When TiMo2Ga2 (space group P4/mbm) is calculated with DFT (r2SCAN), the absorptive part of the interband relative permittivity at 3 eV is 18 and the absorptive part of the interband relative permittivity at 5 eV is 12.
We ran DFT (r2SCAN) on Ta6RhIr (space group Pm-3) and found that its absorptive part of the interband relative permittivity at 0.5 eV is 82, its absorptive part of the interband relative permittivity at 0.75 eV is 69, its absorptive part of the interband relative permittivity at 1 eV is 52, its absorptive part of the interband relative permittivity at 1.25 eV is 39, its absorptive part of the interband relative permittivity at 1.5 eV is 41 and its absorptive part of the interband relative permittivity at 2 eV is 40.
When monoclinic Ba₂Pt₆AlGe (space group No. 12) is calculated with DFT (r2SCAN), the absorptive part of the interband relative permittivity at 0.5 eV is 48, the absorptive part of the interband relative permittivity at 0.75 eV is 28, the absorptive part of the interband relative permittivity at 1 eV is 21, the absorptive part of the interband relative permittivity at 1.25 eV is 20, the absorptive part of the interband relative permittivity at 1.5 eV is 20 and the absorptive part of the interband relative permittivity at 2 eV is 20.
When monoclinic La₆Te₃SeS₂ (space group No. 12) is calculated with r²SCAN+rVV10, the absorptive part of the interband relative permittivity at 3 eV is 4.1 and the absorptive part of the interband relative permittivity at 5 eV is 7.6.
When orthorhombic Zr₇As₂P₂ (space group No. 44) is calculated with DFT (r2SCAN), the absorptive part of the interband relative permittivity at 3 eV is 14 and the absorptive part of the interband relative permittivity at 5 eV is 9.0.
When MgRhPdGe (space group F-43m) is calculated with DFT (r2SCAN), the absorptive part of the interband relative permittivity at 0.5 eV is 60, the absorptive part of the interband relative permittivity at 0.75 eV is 25, the absorptive part of the interband relative permittivity at 1 eV is 12, the absorptive part of the interband relative permittivity at 1.25 eV is 9.3, the absorptive part of the interband relative permittivity at 1.5 eV is 8.9 and the absorptive part of the interband relative permittivity at 2 eV is 8.1.
When rhombohedral Mg₄Rh₂PdAu (space group No. 166) is calculated with DFT (r2SCAN), the absorptive part of the interband relative permittivity at 0.5 eV is 62, the absorptive part of the interband relative permittivity at 0.75 eV is 44, the absorptive part of the interband relative permittivity at 1 eV is 33, the absorptive part of the interband relative permittivity at 1.25 eV is 26, the absorptive part of the interband relative permittivity at 1.5 eV is 21 and the absorptive part of the interband relative permittivity at 2 eV is 15.
When monoclinic Pb₂Sn₃Se₆ (space group No. 12) is calculated with r²SCAN+rVV10, the absorptive part of the interband relative permittivity at 0.5 eV is 12, the absorptive part of the interband relative permittivity at 0.75 eV is 10, the absorptive part of the interband relative permittivity at 1 eV is 10, the absorptive part of the interband relative permittivity at 1.25 eV is 7.3, the absorptive part of the interband relative permittivity at 1.5 eV is 7.4 and the absorptive part of the interband relative permittivity at 2 eV is 13.